Calculated properties

crystal	system	functional	remark	result
bare Cu(100)	ordered monolayer of the phosphonic acid C10H6F17O3P (R-PO(OH)2 → RPO3* + H2, R = 1H,1H,2H,2H-perfluorodecyl), 3.16 molecules per nm², 1 per cell	r2SCAN+rVV10 on rev-vdW-DF2 geometries	this kind of calculation missed its lab check; such changes were mostly too negative	coating-induced work function change 1.70 eV
clean (001) surface of monoclinic HfO2	ordered monolayer of the thiol C8H18S (R-SH → RS* + H*, R = octyl, H* on a surface anion), 2.53 molecules per nm², 2 per cell	optB88-vdW on rev-vdW-DF2 geometries	this kind of calculation missed its lab check; such changes were mostly too negative; includes a rearrangement of the surface	coating-induced work function change Δφ from the vacuum level shift under flat-band conditions -0.56 eV